Calculated properties

Crystal & Space group & Method & Electron density of states mass [m_e] & Effective density of conduction states at 300 K [per cm³] & Distance to the next conduction band of its spin [eV] & Hole mass [m_e] & Hole density of states mass [m_e] & Effective density of valence states at 300 K [per cm³] \\
\hline
W$_{2}$Mn$_{2}$LaSr$_{3}$O$_{12}$ & P1, No. 1 & r²SCAN+U & 4.9 & 2.7e+20 & 0.03 & 8.6 & 10 & 8.2e+20 \\